Computed values

We ran DFT (r2SCAN) on Li₃Cu₃N₂ in R32, No. 155 and found that its total magnetic moment per atom is 0.00 Bohr magnetons per atom. We ran r²SCAN+rVV10 on NaGe₂H₂(OH) in P3̄m1, No. 164 and found that its total magnetic moment per atom is 0.00 Bohr magnetons per atom. When La₃Ga in Pm3̄m, No. 221 is calculated with DFT (r2SCAN) (remark: the magnetic order is undecided), the total magnetic moment per atom is 0.11 Bohr magnetons per atom. We ran r²SCAN+rVV10 on Ra₂BeCl₆ in Fm3̄m, No. 225 and found that its total magnetic moment per atom is 0.00 Bohr magnetons per atom. We ran DFT (r2SCAN) on ScCuSn in P6₃mc, No. 186 and found that its total magnetic moment per atom is 0.00 Bohr magnetons per atom. When CsSb(CO3)F2 in P1 is calculated with PBE0, the total magnetic moment per atom is 0.00 Bohr magnetons per atom. When PdIBr in I4₁, No. 80 is calculated with r²SCAN+rVV10, the total magnetic moment per atom is 0.00 Bohr magnetons per atom. We ran DFT (r2SCAN) on NiAs-type TiTe (remark: the magnetic order is undecided) and found that its total magnetic moment per atom is 0.06 Bohr magnetons per atom. When Na₂MoO₄ in Fd3̄m, No. 227 is calculated with r²SCAN+rVV10, the total magnetic moment per atom is 0.00 Bohr magnetons per atom. When Ti2CH in R-3m is calculated with DFT (r2SCAN), the total magnetic moment per atom is 0.00 Bohr magnetons per atom. When KLaS2 in P63/mmc is calculated with r²SCAN+rVV10, the total magnetic moment per atom is 0.00 Bohr magnetons per atom. When LiMn₃N in Pm3̄m, No. 221 is calculated with DFT (r2SCAN), the total magnetic moment per atom is 0.00 Bohr magnetons per atom. When La2Ni4GeP3 in P4mm is calculated with DFT (r2SCAN), the total magnetic moment per atom is 0.00 Bohr magnetons per atom. When RhAsO in Pca21 is calculated with DFT-PBE, the total magnetic moment per atom is 0.00 Bohr magnetons per atom. We ran r²SCAN+D4 on BC2N in P2221 and found that its total magnetic moment per atom is 0.00 Bohr magnetons per atom. We ran DFT (r2SCAN) on KReO₄ in C2/m, No. 12 and found that its total magnetic moment per atom is 0.00 Bohr magnetons per atom. We ran r²SCAN+rVV10 on ThTcAl in Imm2, No. 44 and found that its total magnetic moment per atom is 0.00 Bohr magnetons per atom. When HoCoIn₅ in P4/mmm, No. 123 is calculated with DFT (r2SCAN) (remark: 4f moments left out), the total magnetic moment per atom is 0.00 Bohr magnetons per atom. We ran r²SCAN+rVV10 on BaCuF4 in Cmc21 and found that its total magnetic moment per atom is 0.00 Bohr magnetons per atom. When Li₂CaPbF₆ in Fm3̄m, No. 225 is calculated with hybrid DFT (HSE06), the total magnetic moment per atom is 0.00 Bohr magnetons per atom. When AgTaS₂ in P6̄m2, No. 187 is calculated with DFT (r2SCAN), the total magnetic moment per atom is 0.00 Bohr magnetons per atom. When ordered Rb₀.₅Na₀.₅SnP in P6̄m2, No. 187 is calculated with optB88-vdW, the total magnetic moment per atom is 0.00 Bohr magnetons per atom. When ordered CuTe₀.₅S₁.₅ in Cc, No. 9 is calculated with r²SCAN+rVV10, the total magnetic moment per atom is 0.00 Bohr magnetons per atom. We ran DFT-PBE on Zn₃In₂O₆ in R3m, No. 160 and found that its total magnetic moment per atom is 0.00 Bohr magnetons per atom.